AgNbO<sub>3</sub> (space group Cmcm), n-type carriers by HSE06 + SOC -> Seebeck coefficient at 300 K (doping 1e+18 per cm³) -491 μV/K, Seebeck coefficient at 300 K (doping 1e+19 per cm³) -299 μV/K, Seebeck coefficient at 300 K (doping 1e+20 per cm³) -152 μV/K, Seebeck coefficient at 300 K (doping 1e+21 per cm³) -61 μV/K